[SCAN] ZnHg3S2Te2 in P3m1, no. 156: reflectance at 589 nm = 30.12 %, refractive index at 589 nm = 3.305, extinction coefficient at 589 nm = 0.621, refractive index at 193 nm = 1.865, extinction coefficient at 193 nm = 1.951
[LDA] GaCo2Ge in Fm-3m, no. 225: magnetic moment = 0.3 μB/atom